{"compound": "clean Pt(111)", "system": "reaction Hf(NMe2)4 → C8H23HfN4* + H* (by C-H scission; Hf(NMe2)4 = tetrakis(dimethylamido)hafnium) at a full inhibitor layer of butanethiol (bound by BuSH → C4H9S* + ½ H2; 5.4 per nm²), 1.67 nm² cell", "method": "r2SCAN+rVV10", "remark": "a surface atom is drawn up, over an unknown barrier; an unconfirmed saddle", "q_Bader of the reacting Pt atom at the transition state [e]": 0.10, "q_Bader of the reacting C atom at the transition state [e]": 0.49, "q_Bader of the reacting H atom at the transition state [e]": -0.08}